crystal; space group; case; theory; remark; result
amorphous In-Ga-Zn oxide (In:Ga:Zn = 1:1:2); -; "O atom (bonded to 2 Ga and 1 Zn; 3.66 Å from the defect) at an O vacancy holding one H (charge -1; as H on metal; the missing O was bonded to 2 Ga and 1 Zn; nearest metals In at 1.8 Å, Zn at 2.1 Å, Ga at 2.7 Å, In at 3.0 Å and Ga at 3.1 Å)"; LAK on r²SCAN geometries; "such values missed their lab check; a learned potential made the glass; it may ionize in a larger cell; metals trap two of the electrons, and in HSE06 such forms are almost never as stable as charge +1"; ¹⁷O quadrupolar coupling constant C_Q 4.60 MHz
Si substituting for Ru at the coincidence interface of RuAl(110) with Si-terminated 3C-SiC(111); -; interfacial solute density of one atom per 1.64 nm², 13:20 surface cells in coincidence at 16.1°, SiC side strained by 0.8% and -1.3%; RPBE; "not checked against measurements; an idealized interface, with no sites tried inside the SiC"; E_seg,min (from a substitutional site in bulk RuAl, negative if bound) -0.78 eV
additional Ru atom in F-doped silica glass (SiOF) with 7% F; -; q = +1, cell-to-cell mean; r²SCAN+rVV10 on r²SCAN geometries; "not checked against measurements; the glass is a bond-switching model"; energy barrier to migrate 10 Å from the most stable site 0.53 eV
beta-Si3N4; P63/m, #176; N_Si center, N↑ − N↓ equivalent to 0 μB at q = +1 and 1 μB at q = 0; HSE; "the carrier changes its orbital on the way; such barriers missed their lab check, and real ones can be far lower"; classical hole trapping barrier from configuration-coordinate potential energy curves, defect charge 0 before capture 0.01 eV
model 2 of the a-SiO2/a-InGaZnO4 interface with a nearby O vacancy and added Se; -; 0.5 Å deep in a-InGaZnO4, measured from interface 1; TASK; "one site in one model; shallow levels aren't counted; includes a wider rearrangement of the stack"; "stable charge state q at E_F = E_V (amorphous InGaZnO4) 2 e; q at E_F = E_CBM of amorphous InGaZnO4 0.00 e"
gas-phase silylation Rh(hfac)(CO)2 + Si2H6 → Rh(SiH3)(CO)2 + SiH3OC(CF3)(CHC(CF3)(O)); -; hfac: hexafluoroacetylacetonate; ωB97X-D3(BJ); -; "new Rh–Si bond length in the first product 2.29 Å; Mayer bond order (MBO) of the newly formed Rh–Si bond in the first product 1.06; Hirshfeld charge of Rh in the first product 0.07 e; length of the new silicon–oxygen bond in the second reaction product 1.69 Å; Mayer bond order (MBO) of the newly formed Si–O bond in the second product 0.99; charge on the silicon centre in the second product by Hirshfeld partitioning 0.40 e"
SiO2 on Si(001) under 1.5% biaxial tension; -; "Si atom (bonded to 4 O at 1.60 to 1.63 Å; 5.2 Å into the amorphous SiO2 from the interface) in a stack"; HSE; one small model of the interface; q_IAO(Si) in the ground state 1.86 e
clean Ru(0001); -; "dicarbonyl(cyclopentadienyl)(ethyl)ruthenium adsorbed on a full inhibitor layer of butanethiol (bound by BuSH → C4H9S* + ½ H2; 5.7 per nm²), less one molecule per cell,, 1.57 nm² supercell, gas pressure 10 Pa"; transition-state theory on rev-vdW-DF2//r²SCAN+rVV10; "not checked against measurements; with estimated vibrations"; lg θ_eq for molecular adsorption at 250 °C, with no reactions considered -9.7
amorphous 3:1:2 indium-gallium-zinc oxide; -; "O atom (bonded to 2 In and 1 Ga; 3.16 Å from the defect) at interstitial H (charge -1; as a hydroxyl; nearest metals Ga at 2.4 Å, In at 2.6 Å, In at 2.7 Å, Zn at 3.3 Å and In at 3.6 Å)"; r²SCAN; "such values missed their lab check; a learned potential made the glass; it may ionize in a larger cell; metals trap two of the electrons, and in HSE06 such forms are almost never as stable as charge +1"; "¹⁷O quadrupolar coupling constant C_Q 5.75 MHz; asymmetry parameter of the nuclear quadrupole interaction 0.65"
gaseous ZrCl2(NEtMe)⁺; -; rearranged, cation of: dichloro(ethylmethylamido)zirconium; ωB97M-V//ωB97X-D3(BJ); -; ground-state multiplicity 1
wurtzite AlN with Be on 12.5% of the cation sites and compensating vacancies on 4.17% of the N sites; -; σ = 0, single SQS configuration, Al42Be6N46; r²SCAN; -; longitudinal sound velocity v_33^D 10.91 km s⁻¹
antimony incorporated at one Si lattice site 3.2 Å beneath the Mo3Si(110) surface (Si-terminated); -; -; BEEF-vdW on rescaled rev-vdW-DF2 geometries; the same calculation in rev-vdW-DF2 missed its lab check on pure metals; ΔE for host + SbH3(g) → host with Sb in place of one Si + 3/2 H2(g) + Si(s) 0.52 eV
the reaction acac* + H2O* → Hacac* + OH* on Ir(111); -; Hacac: acetylacetone (enol), acac: acetylacetonate; harmonic transition-state theory on r²SCAN+rVV10//rev-vdW-DF2; the same calculation in rev-vdW-DF2 missed its lab check on barriers; "log10 of the site-normalized forward rate constant in s⁻¹ at unit coverages, 200 °C 8.5; log10 of the site-normalized forward rate constant in s⁻¹ at unit coverages, 300 °C 9.1; log10 of the site-normalized forward rate constant in s⁻¹ at unit coverages, 400 °C 9.5"
bare Mo(110) against amorphous Si3N4 having 4.3 NH2 and 4.3 NH sites per nm²; -; "initial uptake of MoCl5 after the inhibitor benzotriazole (100 Pa; a full layer wherever it stays), 10 Pa precursor partial pressure"; transition-state theory on rev-vdW-DF2//r²SCAN+rVV10 (no better than guessing on published processes); "this method missed its lab check on sticking probabilities; first steps on ideal surfaces, not a film's selectivity; one patch of a glass that a learned potential made; the limits are for a further step that takes 1 s or no time; the slab has a lower form; this approach missed its lab check on selectivity; uptake on Mo(110) may be too high; uptake on Si3N4 is rough"; "lower estimate of log10 of the relative uptake rate, Mo(110) vs. Si3N4, at T = 250 °C 13.4; lower estimate of log10 of the relative uptake rate, Mo(110) vs. Si3N4, at T = 400 °C 11.7; lower estimate of log10 of the relative uptake rate, Mo(110) vs. Si3N4, at T = 550 °C 10.7; upper limit of the log10 uptake-rate ratio Mo(110)/Si3N4 at 250 °C 25.6; upper limit of the log10 uptake-rate ratio Mo(110)/Si3N4 at 400 °C 21.2; upper limit of the log10 uptake-rate ratio Mo(110)/Si3N4 at 550 °C 18.4"
gas-phase reaction SiCl3CH2CHCH2 → CH2CHCH2Cl + SiCl2; -; -; PBE0-D3(BJ); -; "imaginary frequency of the transition state (magnitude) 317 cm⁻¹; Si-Cl bond length in the transition state (breaking bond) 2.39 Å; Si-C bond length in the transition state (breaking bond) 3.287 Å; carbon-chlorine distance in the activated complex (bond being formed) 2.033 Å"
gas-phase reaction NiClBr⁻ → NiBr⁻ + Cl; -; -; ωB97M-V//ωB97X-D3(BJ); "not checked against measurements; a ground state's spin is unsure"; ΔE_diss(0 K) 5.35 eV
aqueous cleavage of the Ga-N bond of [Ga(OH)3-NH2]⁻ (a cluster model of GaN in an alkali) by acid hydrolysis with H3O⁺; -; hydrolytic pathway, 1 M etchant, 3 added explicit waters; ωB97M-V/SMD//B3LYP-D4; "this method missed its lab check; includes the metal's uptake of water; the metal may hold too few waters"; "electronic energy of the pre-reaction complex with respect to the separated reactants -174.5 kJ/mol; electronic energy change from isolated reactants to the transition state for gallium–nitrogen bond cleavage -128.6 kJ/mol; electronic energy of the post-reaction complex with respect to the separated reactants -174.9 kJ/mol"
amorphous In-Ga-Zn oxide (In:Ga:Zn = 2:1:2); -; "In atom (neighbours O at 2.04, 2.07, 2.09, 2.13 and 2.39 Å; nearest metal Zn at 3.04 Å; 4.72 Å from the defect) at an O vacancy (charge +1; the missing O was bonded to 1 In and 2 Ga; nearest metals Ga at 1.6 Å, Ga at 2.0 Å, In at 2.5 Å, Zn at 3.4 Å and Zn at 3.5 Å)"; LAK on r²SCAN geometries; "a learned potential made the glass; the structure isn't a minimum in HSE06; it may ionize in a larger cell; this form is never the stable one in HSE06"; "integrated s spin density within the atom's PAW sphere 0.001 electrons; p spin population ρ_p inside the atom's PAW sphere 0.000 electrons; on-site d spin population (PAW sphere) 0.000 electrons"
OH-terminated amorphous SiO2 (4.1 OH nm⁻²); -; reaction O-H* + HfCp(OMe)3 → O-Hf(OMe)3* + CpH (HfCp(OMe)3 = (cyclopentadienyl)trimethoxohafnium), 1.45 nm² supercell, gas pressure 10 Pa; transition-state theory on r²SCAN+rVV10; "this method missed its lab check on sticking probabilities; one patch of a glass that a learned potential made; the adsorbed and transition states count from slightly different forms of the surface; the reference surface relaxed to a lower form; the slab has a lower form; with estimated vibrations"; "log10 of the pre-exponential factor for the reaction from the adsorbed state in s⁻¹ at 250 °C 12.6; log10 of the rate constant from the adsorbed state in s⁻¹ at 250 °C 2.8"
gas-phase electron-impact dissociative ionization AsOCl3 + e⁻ → O⁺ + AsCl3 + 2e⁻; -; -; B2GP-PLYP-D3(BJ)//ωB97X-D3(BJ); not checked against measurements; reaction threshold energy from thermochemistry at 0 K 16.62 eV
H interstitial in an amorphous In-Zn mixed oxide (In:Zn = 1:3 by moles of metal); -; 153-atom cell, configuration 5; HISS + transition-state theory with r²SCAN prefactors; "a learned potential made the glass; the activation energy is too high, to judge by measurements"; "log10 diffusion coefficient (cm²/s) of the defect with charge +1 at T = 100 °C -19.6; log10 diffusion coefficient (cm²/s) of the defect with charge +1 at T = 200 °C -15.8; log10 diffusion coefficient (cm²/s) of the defect with charge +1 at T = 300 °C -13.3; log10 diffusion coefficient (cm²/s) of the defect with charge +1 at T = 400 °C -11.6"
hydroxylated (0001) surface of α-Al2O3 with a bridging OH density of 15.3 nm⁻²; -; "O atom (bonded to C and Sn; accepting an H bond from O; one of 4 alike) of intact adsorbed Sn(OMe)4, at a coverage of 0.73/nm²"; r²SCAN+rVV10; -; "O-C bond distance 1.42 Å; O-Sn bond distance 1.99 Å; d(H···A) of the H-bond accepted from O 2.15 Å; height h above the top non-H atom of the adsorbate-free slab 2.8 Å"
gaseous Ga(OH)2; -; name: dihydroxogallium; binary-encounter-Bethe (BEB) theory on Hartree-Fock orbitals with an ωB97M-V threshold; not checked against measurements; "maximum total EI cross section 6.36 Å²; electron energy at the peak of the ionisation cross section 92 eV"
amorphous HfO2 with 6.7 OH per nm²; -; reaction AsH3 → AsH2* + H*, 1.19 nm² cell, gas at 10 Pa; transition-state theory on optB88-vdW//r²SCAN+rVV10; "r2SCAN+rVV10 missed its lab check on sticking probabilities; one patch of a glass that a learned potential made; with estimated vibrations"; log10 of the rate constant from the adsorbed state in s⁻¹ at 250 °C -6.5
amorphous In-Ga-Zn oxide (In:Ga:Zn = 4:2:3); -; "O atom (bonded to 4 In; 3.93 Å from the defect) at interstitial H (charge +1; as a hydroxyl; nearest metals Zn at 2.4 Å, Zn at 2.5 Å, Ga at 2.6 Å, In at 2.7 Å and In at 2.8 Å)"; r²SCAN; "not checked against measurements; a learned potential made the glass; without the cell's charged background, about 0.2 eV higher per unit of positive charge; with the core hole its sign may differ"; "O 1s binding energy shift in the initial-state approximation, relative to the O mean in the pristine film -0.67 eV; initial-state O 1s core-level shift (CLS) from the same atom's binding energy in the pristine structure 0.05 eV"
one adsorbed Ni atom at a B-type step (triangular, {111}-like step face) on Ni(111); -; -; transition-state theory on r²SCAN+rVV10 with RPBE's prefactor; "this method missed its lab check on barriers; the prefactor is assumed, and may be tenfold off"; "k_ex,down per path (T = 25 °C) 7.4e+06 s⁻¹; k_ex,down per path (T = 100 °C) 9.4e+07 s⁻¹; k_ex,down per path (T = 250 °C) 1.7e+09 s⁻¹; k_ex,down per path (T = 400 °C) 8.4e+09 s⁻¹"
a-InGaZnO4 at a low density of 5.24 g/cm³; -; "O atom (bonded to 3 In and 1 Zn; to 3 In without the defect; 3.29 Å from the defect) at an O vacancy holding one H (charge -1; as H on metal; the missing O was bonded to 1 In, 1 Ga and 1 Zn; nearest metals Zn at 1.5 Å, Ga at 1.9 Å, In at 2.2 Å, Zn at 2.7 Å and In at 3.1 Å)"; HSE06 on r²SCAN geometries; "such values missed their lab check; a learned potential made the glass; metals trap two of the electrons, and in HSE06 such forms are almost never as stable as charge +1"; ¹⁷O quadrupolar coupling constant C_Q -3.12 MHz
rhombohedral AlLaO3; -; (H_i + V_La) complex, charge -2, atom: Al with 6 O at 1.87 to 1.94 Å, 3.2 Å from the defect; PBEsol ΔSCF on r²SCAN geometries; such values missed their lab check, which had only other elements; Al 2p XPS chemical shift relative to the defect-free host -0.21 eV
amorphous 10:1:1 indium-gallium-zinc oxide; -; O atom (neighbours In at 2.07 Å (which has 5 O), In at 2.15 Å (6 O), In at 2.19 Å (6 O)), no defects, quench #2; HSE06 ΔSCF on r²SCAN geometries; "not checked against measurements; a learned potential made the glass"; O 1s chemical shift in binding energy, referenced to the average of all O sites in the defect-free film -0.51 eV
Σ41 (540)[001] symmetric tilt grain boundary in fcc Ag; -; -; r²SCAN + Landauer transport; "this method missed its lab check; a lower structure may exist; may depend on the cell's size"; "specific resistance (resistance × area) 0.0728 fΩ m²; mean reflection coefficient for electrons 6.18 %; area-normalised Landauer conductance, G/A 0.8486 ×10¹⁵ S/m²"
a free-standing (100) film of 4 cation layers cut from anatase (I41/amd) TiO2; -; bare; HSE06 on r²SCAN+rVV10 geometries; "this method missed its lab check; the k-mesh can miss a band edge"; ionisation energy I from bulk E_v (mean of top and bottom faces) 7.98 eV
CsCl-type AgLi; Pm-3m, #221; -; r²SCAN; not checked against measurements; "A_FS (sum of spin-up and spin-down) 31.5 Å⁻²; v_F (Fermi-surface average) 11.9 ×10⁵ m/s; Fermi-level DOS per atom 0.274 states/(eV atom)"